[SCAN] cubic intermetallic LiMg3Ag4 in Im-3m, neutral Ag vacancy defect, 32-atom cell: density of states N(E) averaged over approximately E_F ± 0.4 eV = 0.290 states/eV per atom
[DFT-PBEsol] cubic ferroferric oxide (Fe3O4) in Fd-3m, Ni replacing Fe (4-fold site), 1 in 12 (remark: not the ground state; doubtful: the average over energy may be far from the value at the Fermi level itself, and can even change the other way): density of states N(E) averaged over approximately E_F ± 0.4 eV = 0.869 states/eV per atom